compound	case	theory	minimum Mo-Mo bond length between adsorbate and surface [Å]	shortest N–Mo bond length between adsorbate and surface [Å]	length of the longest Mo-N bond within the adsorbed species [Å]	length of the longest C-N bond within the adsorbed species [Å]	Mo–C bond length in the adsorbate [Å]	Mo–H bond length in the adsorbate [Å]
Mo(N(CH3)2)4 adsorbed on Mo(110) precovered with 3.4 N(CH3)2 per nm²	lateral cell area: 1.75 nm²	rev-vdW-DF2	2.67	2.18	2.23	1.48	2.51	2.11